K on Ru's site in amorphous Ru80P20 (mean over sites) was studied in PBEsol on r²SCAN geometries (remark: not checked against measurements; a learned potential made the glass), where its substitution energy relative to bulk K and bulk Ru equals 4.23 eV.
Within RPBE on r²SCAN geometries, amorphous Ni55W45 with one Ni atom replaced by Ge (average over sites) (remark: not checked against measurements; a learned potential made the glass) is found to have a substitution energy relative to bulk Ge and bulk Ni of -0.21 eV.
a single Zn-for-Ti substitution 3.1 Å under the mixed Si–Ti termination of TiSi(210) (unit-cell axes b < c < a) was studied in BEEF-vdW on rescaled rev-vdW-DF2 geometries (remark: the same calculation in rev-vdW-DF2 missed its lab check on pure metals), where its Zn_Ti defect formation energy with chemical potentials from solid Zn and solid Ti equals 2.90 eV and its segregation energy relative to the equivalent site 5.1 Å below the surface (negative if this site is favored) equals -0.26 eV.
Ir in place of one Ru atom in the top plane of the Ru(0001) surface was studied in BEEF-vdW on rescaled rev-vdW-DF2 geometries (remark: the same calculation in rev-vdW-DF2 missed its lab check on pure metals), where its Ir_Ru defect formation energy with chemical potentials from solid Ir and solid Ru equals -0.32 eV and its segregation energy relative to the equivalent site 4.2 Å below the surface (negative if this site is favored) equals -0.10 eV.
the N-terminated ε-TaN(10-11) surface with one N atom 0.8 Å below it replaced by S (sulfur relaxes away from the ideal site) was studied in rev-vdW-DF2 (remark: this method missed its lab check on pure metals), where its substitution energy (S taken from gaseous H2S minus H2, N returned to gaseous NH3 minus 3/2 H2) equals -0.53 eV and its segregation energy relative to the equivalent site 4.8 Å below the surface (negative if this site is favored) equals -3.31 eV.
H in place of one Cu atom 3.7 Å below the Cu(110) surface (H sits at the side of the vacancy, whose formation is included) was studied in BEEF-vdW on rescaled rev-vdW-DF2 geometries (remark: the same calculation in rev-vdW-DF2 missed its lab check on pure metals), where its E_f(H_Cu) with μ_H = ½ E(H2, g) and μ_Cu from bulk Cu equals 1.40 eV.
Within rev-vdW-DF2, a single S-for-Mo substitution 4.6 Å deep in the Mo/Si-terminated (110) slab of tetragonal MoSi2 (sulfur relaxes away from the ideal site) (remark: this method missed its lab check on pure metals) is found to have a substitutional formation energy E_f (μ_S from gaseous H2S minus H2, μ_Mo from bulk solid Mo) of 4.57 eV.
amorphous Ni50Ta50 with one Ta atom replaced by Sb (average over sites) was studied in PBEsol on r²SCAN geometries (remark: not checked against measurements; a learned potential made the glass; only 2 sites gave a value), where its substitution energy relative to bulk Sb and bulk Ta equals 0.02 eV.
Within DFT-r2SCAN, amorphous W4N with one W atom replaced by Zr (average over sites) (remark: not checked against measurements; a learned potential made the glass) is found to have a substitution energy relative to bulk Zr and bulk W of -0.19 eV.
amorphous Ta40W35Si25 with one W atom replaced by La (average over sites) was studied in DFT-r2SCAN (remark: not checked against measurements; a learned potential made the glass; only 2 sites gave a value), where its substitution energy relative to bulk La and bulk W equals 2.87 eV.
Within DFT-r2SCAN, amorphous Ru70Ta30 with one Ru atom replaced by K (average over sites) (remark: not checked against measurements; a learned potential made the glass) is found to have a substitution energy relative to bulk K and bulk Ru of 5.40 eV.
substitutional Rh at a site 4.6 Å below the Pt(111) surface was studied in RPBE on rescaled rev-vdW-DF2 geometries (remark: the same calculation in rev-vdW-DF2 missed its lab check on pure metals), where its Rh_Pt defect formation energy with chemical potentials from solid Rh and solid Pt equals -0.06 eV.
Ga on Ti's site in amorphous TiN (mean over sites) was studied in RPBE on r²SCAN geometries (remark: not checked against measurements; a learned potential made the glass), where its substitution energy relative to bulk Ga and bulk Ti equals 3.23 eV.
Within r²SCAN+rVV10 on rescaled rev-vdW-DF2 geometries, the Zr_Si defect 2.1 Å beneath the Sc-terminated (010) surface of ScSi (c shortest, b longest axis, Zr relaxes away from the substitutional position) (remark: the same calculation in rev-vdW-DF2 missed its lab check on pure metals; a host atom moved far off its site) is found to have a Zr_Si defect formation energy with chemical potentials from solid Zr and solid Si of 3.14 eV.
substitutional Pd replacing one Ti atom at a depth of 0.2 Å beneath the TiN(100) surface was studied in rev-vdW-DF2 (remark: this method missed its lab check on pure metals), where its Pd_Ti defect formation energy with chemical potentials from solid Pd and solid Ti equals 4.78 eV and its segregation energy relative to the equivalent site 4.2 Å below the surface (negative if this site is favored) equals -1.52 eV.
Within DFT-r2SCAN, amorphous Ru50Zr50 with one Zr atom replaced by P (average over sites) (remark: not checked against measurements; a learned potential made the glass; only 1 site gave a value) is found to have a substitution energy relative to bulk P and bulk Zr of 0.19 eV.
substitutional H at a site 4.6 Å below the W(100) surface (H displaced to one side of the vacant site, energy includes forming the vacancy) was studied in BEEF-vdW on rescaled rev-vdW-DF2 geometries (remark: the same calculation in rev-vdW-DF2 missed its lab check on pure metals), where its E_f(H_W) with μ_H = ½ E(H2, g) and μ_W from bulk W equals 3.65 eV.
Within RPBE on r²SCAN geometries, amorphous NbN with one Nb atom replaced by Zn (average over sites) (remark: not checked against measurements; a learned potential made the glass) is found to have a substitution energy relative to bulk Zn and bulk Nb of 2.20 eV.
one Nb dopant at a first-layer Rh lattice site of the Rh(110) slab was studied in RPBE on rescaled rev-vdW-DF2 geometries (remark: the same calculation in rev-vdW-DF2 missed its lab check on pure metals), where its Nb_Rh defect formation energy with chemical potentials from solid Nb and solid Rh equals -1.54 eV and its segregation energy relative to the equivalent site 5.2 Å below the surface (negative if this site is favored) equals 0.34 eV.
Ge on W's site in amorphous W2C (mean over sites) was studied in DFT-r2SCAN (remark: not checked against measurements; a learned potential made the glass), where its substitution energy relative to bulk Ge and bulk W equals 1.08 eV.
Within rev-vdW-DF2, one antimony atom incorporated on the aluminum sublattice of RuAl at 2.1 Å below the Al/Ru-terminated (110) face (remark: this method missed its lab check on pure metals) is found to have a substitution energy of Sb for Al (Sb referenced to gas-phase SbH3 minus 3/2 H2, Al to solid Al) of -0.34 eV and a segregation energy relative to the equivalent site 4.2 Å below the surface (negative if this site is favored) of 0.02 eV.
the Al-terminated NiAl(100) slab with Ni substituted at one Al site 5.7 Å below the surface was studied in r²SCAN+rVV10 on rescaled rev-vdW-DF2 geometries (remark: the same calculation in rev-vdW-DF2 missed its lab check on pure metals; the clean slab may be magnetic), where its substitutional defect formation energy E_f (μ_Ni from ferromagnetic bulk Ni, μ_Al from bulk Al) equals 1.24 eV.
Within rev-vdW-DF2, substitutional H at a site 4.5 Å below the Pd(111) surface (H displaced to one side of the vacant site, energy includes forming the vacancy) (remark: this method missed its lab check on pure metals) is found to have an E_f(H_Pd) with μ_H = ½ E(H2, g) and μ_Pd from bulk Pd of 1.00 eV.
Within DFT-r2SCAN, Nb on Ta's site in amorphous Ta50Si20N30 (mean over sites) (remark: not checked against measurements; a learned potential made the glass) is found to have a substitution energy relative to bulk Nb and bulk Ta of -0.17 eV.